Compound  Symmetry  Theory  ρ [g/cm^3]  Signed distance to the hull of all other phases (positive above) [meV atom⁻¹]
LuMnF6  I4/mmm  r²SCAN+U  4.26  67